First-principles data

## WMoSe2Te2 (P3m1), +3% biaxial strain in the (0001) plane
rev-vdW-DF2 results
cell volume per atom: 24.0 A^3/atom

## KMgLuH6 (potassium magnesium lutetium hydride) (P3m1)
PBEsol results
cell length a: 5.269 Å
length of lattice vector c: 3.741 Å
mass per unit volume: 4.512 g/cm³
mean NN distance: 2.010 Å

## Al8C3Sn3 (C2/m)
PBEsol results
cell volume per atom: 17.3 A^3/atom

## tetragonal BaO2, +2% uniaxial strain along [100], other dimensions held
PBEsol results
lowest optical-branch frequency at the BZ center (negative for an imaginary mode): 131.2 cm^-1
relative permittivity ε_r (electronic contribution, averaged over directions): 3.654
orientationally averaged refractive index in the long-wavelength limit: 1.911
expt.: unstrained BaO2 (I4/mmm): refractive index = 1.85 (at 589 nm, greatest principal value)